Simulation summary

* a-SiO2 (4.1 Si-CH3/nm²), O atom (in OH; bonded to H, and to Si of the surface) of reacted OH (bonded to the surface, from which CH3 came loose), adsorbed at an areal density of 0.69/nm²: r2SCAN on r2SCAN+rVV10 geometries (remark: one small patch, and a learned potential made the glass; other products may be lower) ground-state Bader charge of O -1.46 e, final-state partial charge on O from Bader analysis, including the charge of the core hole -0.90 e, ΔN_Bader of the adsorbate (core-hole state minus ground state, overestimates charge transfer) 0.22
* bare, unpassivated (0001) surface of the α polymorph of Al2O3, O atom (bonded to C and Ti) of intact adsorbed Ti(OiPr)4, adsorbed at an areal density of 0.73/nm²: r2SCAN on r2SCAN+rVV10 geometries ground-state Bader charge of O -1.09 e, final-state partial charge on O from Bader analysis, including the charge of the core hole -0.69 e, ΔN_Bader of the adsorbate (core-hole state minus ground state, overestimates charge transfer) 0.28
* (-111)-oriented monoclinic HfO2 after surface hydroxylation (2.3 × 10¹⁴ terminal and 2.3 × 10¹⁴ bridging OH groups/cm²), surface O atom (bonded to 2 H and Hf; donating an H bond to O; 0.1 Å above the adsorbate-free surface's top heavy atom) beside reacted MeSO3H (split into CH3O3S (on Hf) and H (on O)), adsorbed at an areal density of 0.76/nm²: r2SCAN on r2SCAN+rVV10 geometries (remark: other products may be lower) ground-state Bader charge of O -1.36 e, final-state partial charge on O from Bader analysis, including the charge of the core hole -1.05 e
* InGaZnO4 (amorphous, bare surface), surface O atom (bonded to Ga, and to Si of the adsorbate; 0.2 Å above the adsorbate-free surface's top heavy atom) beside reacted SiH4 (split into SiH3 (on O) and H (on Ga)), adsorbed at an areal density of 0.86/nm²: r2SCAN on r2SCAN+rVV10 geometries (remark: one small patch, and a learned potential made the glass; other products may be lower) ground-state Bader charge of O -1.46 e, final-state partial charge on O from Bader analysis, including the charge of the core hole -0.83 e
* MgO (Fm-3m), vacancy of Mg, charge -2, atom: O with 5 Mg at 1.98 to 2.05 Å, 2.2 Å from the defect: r2SCAN ground-state Bader charge of O -1.64 e, defect-induced change in the Bader charge on oxygen 0.03 e
* monoclinic ZrO2 (P21/c), vacancy of Zr next to interstitial H, charge -3: r2SCAN Bader charge on a single O atom at 1.5 Å from the defect centre -1.35 e, Bader charge on a single O atom at 1.9 Å from the defect centre -1.24 e, Bader charge on a single O atom at 2.3 Å from the defect centre -1.23 e, Bader charge on a single O atom at 2.6 Å from the defect centre -1.30 e, Bader charge on a single O atom at 2.7 Å from the defect centre -1.28 e, Bader charge on a single O atom at 2.8 Å from the defect centre -1.30 e